Calculated properties

A rhodium interstitial defect in 4H-SiC (μ_tot(q = 0) = 1 μB, μ_tot(q = -1) = 0 μB) was studied in HISS (remark: other motions may carry the capture; the carrier changes its orbital on the way; such barriers missed their lab check, and real ones can be far lower), where its ΔE_b for e⁻ capture (Marcus), initial charge state 0 equals 0.27 eV.
Within r²SCAN+rVV10, the reaction N-H* + InMe3 → N-InMe2* + CH4 (first ligand exchange) on β-Si3N4(0001) terminated with 6.0 NH2 and 6.0 NH groups per nm² (1.50 nm² slab cell) (remark: this method missed its lab check on barriers) is found to have an activation barrier relative to the adsorbed state of 1.33 eV, a transition-state energy relative to the separated reactants of 0.25 eV and a reverse activation energy from the adsorbed products of 1.28 eV.